A Zr_Zn center in MgZnO2 in Pmc21 (alloy with ordered site occupancies) was studied in DD-RSH-CAM (remark: this charge state isn't settled), where its shortest Zr–O bond length, q = +2 equals 1.96 angstrom and its distance of the Zr atom from the lattice site, charge +2 equals 0.10 angstrom.